{"formula": "beta-Si3N4", "sg": "P63/m, #176", "case": "Ge atom occupying a N lattice site (Ge_N), charge 0, spin 1/2, on the N site with 3 Si at a mean 1.73 Å, about C3h symmetry, nucleus: Si with 4 N at 1.71 to 1.74 Å, 3.98 Å from the atom with the most spin, mean of 6 alike", "xc": "HSE06 hybrid DFT", "remark": "this charge is never the stable one", "net unpaired spin inside the atomic Voronoi polyhedron [electrons]": 0.001}
{"formula": "tetragonal ZrO2 (P42/nmc)", "case": "epitaxial constraint: polar phase (101), biaxial strain -1%, orientation chosen by lowest energy for this phase", "xc": "r2SCAN+rVV10", "average QTAIM atomic charge of Zr [e]": 2.70, "average QTAIM atomic charge of O [e]": -1.35}